| Compound | Symmetry | Method | Calculated energy band gap [eV] |
|---|---|---|---|
| Cs₂PdCl₄ | I4/mmm | HSE06 | 3.39 |
| LiTcO₂F₄ | P4̄2₁m | HSE06+D3 | 4.41 |
| NaBaSb | P4/nmm | HSE06 | 1.00 |
| Mg₂AlO₂(BO₃) | P2/m | DD-r²SCANH | 9.34 |